Calculated properties

formula & space group & case & theory & remark & result \\
\hline
Ru2GeSn & P4/mmm & neutral Sn-on-Ge antisite, 32-atom cell, from the pure elements & HSE06 & doubtful: it includes the strain energy of another functional's geometry & formation energy 0.4 eV \\
Hg$_{2}$BeCdTe$_{4}$ & I$\bar{4}$2m & - & vdW-DF2 & - & formation energy -0.2 eV/atom \\
SnPbSSe & Pm & isolated sheet, layer number N = 1 & r²SCAN & doubtful: it includes the strain energy of another functional's geometry & formation energy -0.5 eV/atom \\
Rb$_{2}$KOCl & Cmcm & neutral Li interstitial, 30 atoms/cell & r²SCAN & - & largest shift of a host atom 0.776 Å \\
Ga$_{3}$Pd$_{4}$Y$_{2}$Ge & P$\bar{4}$m2 & V$_{\mathrm{Pd}}^{0}$ (site 2 of 3), 30-atom supercell & HSE06 & - & density of states within about 0.4 eV of the Fermi level 0.394 states/eV per atom \\
CrFrSe$_{2}$ & R3m & (11$\bar{2}$0) face, film thickness 5.8 Å & PBEsol & - & magnetic moment 0.8 μB/atom \\
CuGePSe & R3m & (11$\bar{2}$0) face, film thickness 9.6 Å & HSE06 & doubtful: it includes the strain energy of another functional's geometry & surface energy 0.5 J/m2 \\
AlGa$_{4}$P$_{3}$As$_{2}$ & R3m & In$_{\mathrm{Ga}}$ (site 1 of 4), substitution level 1/16 & HSE06 & - & theoretical widest gap near the Fermi level 1.926 eV; theoretical gap between filled and empty levels 1.926 eV \\
Mg6PtIn2 & P31m & - & rev-vdW-DF2 & - & density of states within about 0.4 eV of the Fermi level 0.349 states/eV per atom \\
Al$_{2}$FeLiO$_{6}$ & C2/m & (0 1 0) face, film thickness 4.2 Å & r²SCAN & not the ground state & surface energy 1.7 J/m2 \\
K2AuBi & Cmcm & Ge substituting for Bi, 1 in 8 & HSE06 & - & lattice constant a 10.64 Å; lattice constant b 8.001 Å; lattice constant c 6.728 Å; mean distance from the doped site to its 2 nearest neighbours 2.492 Å; change in volume per atom -1.225 % \\
InVO$_{3}$ & R3c & - & HSEsol & - & magnetic moment 0.4 μB/atom \\
CaPdIn & P31m & neutral H interstitial, 27-atom cell & r²SCAN & - & largest shift of a host atom 0.118 Å \\
Cu$_{8}$Ge & I4/mmm & (1 0 0) face, film thickness 7.6 Å & vdW-DF3-opt1 & - & density of states within about 0.2 eV of the Fermi level 0.354 states/eV per atom \\
Ca3MgO4 & Cmmm & S substituting for O (next to 5 Ca and 1 Mg), 1 in 16 & GW (G₀W₀@PBEsol) & - & theoretical widest gap near the Fermi level 5.335 eV; theoretical gap between filled and empty levels 5.335 eV \\
Ta$_{3}$Ti$_{3}$Ge$_{4}$ & C2 & V$_{\mathrm{Ti}}^{0}$ (site 1 of 2), 30-atom supercell & PBEsol & - & density of states within about 0.4 eV of the Fermi level 0.499 states/eV per atom \\
Sn$_{2}$GaFe$_{3}$ & P6/mmm & - & PBEsol+DMFT & - & largest lasting moment of a d shell in the paramagnet 1.697 μB; largest instantaneous moment of a d shell 2.278 μB \\
AgAlSe2 & P3m1 & (11-20) surface, 7.4 Å film & r²SCAN & - & ionization potential 6.0 eV \\
CaH$_{4}$SeO$_{6}$ & C2/c & V$_{\mathrm{H}}^{0}$ (site 1 of 2), 24-atom supercell & PBEsol & - & net spin moment of the cell 1 μB \\
RuRh2Pt & I4/mmm & - & r²SCAN & - & volume 14 Å³/atom \\
Ge5Si3C2 & Imm2 & - & PBEsol & - & volume 17 Å³/atom \\
HfGaAl & P4/nmm & - & SCAN & - & density of states within about 0.4 eV of the Fermi level 0.387 states/eV per atom \\
MgYNiCu & F-43m & - & PBEsol & - & formation energy -0.2 eV/atom \\
Pd$_{5}$Pt$_{4}$Ge$_{4}$ & I4/m & (1 0 1) face, film thickness 11.1 Å & PBEsol & - & surface energy 1.5 J/m2 \\